[HSE] gallium arsenide (GaAs), Ga-site vanadium, overall spin moment 2 μB when the defect charge is 0, 3 μB when it is -1: mass-weighted structural difference ΔQ = (Σ mi ΔR_i²)^½ between charge states 0 and -1 = 2.75 amu^½ Å, ΔR_max between charge states 0 and -1 = 0.19 angstrom
[PBE0-D3(BJ)/SMD//B3LYP-D4 with no outer waters] the aqueous equilibrium [Ge(OH)5]⁻ + C2H4O2 ⇌ [Ge(C2H3O2)(OH)4]⁻ + H2O, ligand, in any protonation state: acetate (remark: not checked against measurements, and ωB97M-V/SMD's mean absolute error on binding constants is 8.1 log units): log Keq at 25 °C = 5.4
[HSE06 + transition-state theory with r2SCAN prefactors] oxygen vacancy (V_O) in amorphous indium gallium oxide with In:Ga = 3:1, number of atoms: 180, sample index: 4 (remark: a learned potential made the glass; not checked against measurements; the highest saddle's energy is only estimated; corrected for the glass's own relaxation; a lower path may be missing): lg(D / cm² s⁻¹) at 100 °C for q = +2 = -16.9, lg(D / cm² s⁻¹) at 200 °C for q = +2 = -13.7, lg(D / cm² s⁻¹) at 300 °C for q = +2 = -11.7, lg(D / cm² s⁻¹) at 400 °C for q = +2 = -10.3
[rev-vdW-DF2] SiH4* → SiH3* + H* on Co-precovered Co/Si-terminated CoSi(100) (20.5 Co/nm²), 1.17 nm² surface supercell (remark: not checked against measurements; it may split as it lands; an adsorbed state may be short-lived): reaction energy with each species adsorbed separately = -1.06 eV
[ωB97M-V//ωB97X-D3(BJ)] gas-phase dissociative electron attachment e⁻ + RhMeF2 → RhMeF + F⁻ (remark: not checked against measurements): thermodynamic threshold (T = 0 K) = 0.61 eV
[r2SCAN+rVV10] pristine (100) surface of TiN, bis(ethylbenzene)molybdenum adsorbed on a full inhibitor layer of acetic acid (bound by AcOH → C2H3O2* + ½ H2; 5.6 per nm²), less one molecule per cell,, 1.78 nm² surface unit cell (remark: not checked against measurements): molecular adsorption energy (negative if bound) = -1.07 eV
[LAK ΔSCF on r2SCAN geometries] amorphous InGaZnO4 cooled from the melt at 3 K/ps, O atom (of a hydroxyl; neighbours Ga at 2.00 Å (which has 5 O), In at 2.17 Å (6 O); H at 0.987 Å; 0.99 Å from the defect) at interstitial H (charge -1; as a hydroxyl; nearest metals Ga at 2.4 Å, In at 2.5 Å, In at 2.8 Å, In at 3.2 Å and Zn at 3.3 Å) (remark: a learned potential made the glass; it may ionize in a larger cell; metals trap two of the electrons, and in HSE06 such forms are almost never as stable as charge +1; includes a lasting rearrangement of the glass; without the cell's charged background, about 0.2 eV higher per unit of positive charge): core-electron binding energy shift ΔCEBE of O 1s from the O mean in the defect-free film = 0.90 eV
[r2SCAN-D4//ωB97X-D3(BJ)] gas-phase dissociative ionization e⁻ + TiCpF → TiCp⁺ + F + 2 e⁻ (remark: not checked against measurements): thermodynamic threshold (T = 0 K) = 12.32 eV
[r2SCAN-D4//PBE0-D3(BJ)] gas-phase reaction In(NHMe)3 → In(NHMe)2 + NHMe (remark: not checked against measurements): bond dissociation enthalpy at 298 K = 221.8 kJ mol⁻¹
[transition-state theory on r2SCAN+rVV10] otherwise chlorine-covered, 2×1-reconstructed (001) surface of silicon, reaction SiH3Cl(g) → SiH3* + Cl* (dissociative adsorption) at the two atoms of one dimer (bare Si and bare Si), 2.36 nm² surface cell (remark: this method missed its lab check on barriers): base-10 log of the elementary-step rate constant, in s⁻¹, from the adsorbed initial state at 800 °C = 11.2, base-10 log of the elementary-step rate constant, in s⁻¹, from the adsorbed initial state at 1000 °C = 11.4
[LAK on r2SCAN+rVV10 geometries] Nb-doped 2H-WSe2 (P63/mmc, 12.5% of W sites substituted, 2.0×10²¹ cm⁻³), layered bulk crystal, periodic neutral dopants, pristine r2SCAN+rVV10 cell, no SOC (remark: not checked against measurements): energy of the conduction valley at 0.25 of the way from K to H relative to the band edge (undoped host) = 0.263 eV, change on doping in the energy of the conduction valley at 0.25 of the way from K to H relative to the band edge = 0.058 eV, depth of the valence valley at K below the valence band edge (undoped host) = 0.223 eV, change on doping in the depth of the valence valley at K below the valence band edge = 0.058 eV
[r2SCAN + SOC] La3Sn7 in Cmmm, after r2SCAN structural relaxation, unit cell with a < c < b: vF (Fermi-surface average) = 5.66 ×10⁵ m/s
[optB88-vdW//rev-vdW-DF2] scission of CH2CHCH2* into CH2CHCH* and H* on Si-terminated MnP-type RhSi(011) (cell axes ordered b < a < c) (remark: not checked against measurements): reaction energy with each species adsorbed separately = 0.11 eV
[rev-vdW-DF2] Al(N(CH3)2)2(acac) on Al/Co-terminated CoAl(110), acac: acetylacetonate (remark: this method missed its lab check on binding energies): free energy of adsorption with harmonic vibrational contributions at 200 °C and 10 Pa = -0.80 eV, free energy of adsorption with harmonic vibrational contributions at 300 °C and 10 Pa = -0.43 eV, free energy of adsorption with harmonic vibrational contributions at 400 °C and 10 Pa = -0.05 eV
[r²SCAN] amorphous indium zinc oxide with an atomic In:Zn ratio of 1:5, O atom (bonded to 4 Zn; 3.27 Å from the defect) (the lower in coupling of 2 such) at an O vacancy (charge +2; the missing O was bonded to 4 Zn; nearest metals Zn at 1.9 Å, Zn at 2.3 Å, Zn at 2.3 Å, Zn at 2.6 Å and Zn at 3.1 Å) (remark: such values missed their lab check; a learned potential made the glass): ¹⁷O quadrupole coupling C_Q (eQV_zz/h) = -1.90 MHz, quadrupole asymmetry parameter η = 0.68
[r2SCAN with HSE06 band edges] YAG garnet, interstitial Na atom (remark: a lower state may be missing; a further charge may be stable): highest stable defect charge state = 1 e, q_min (lowest stable charge state) = 0.00 e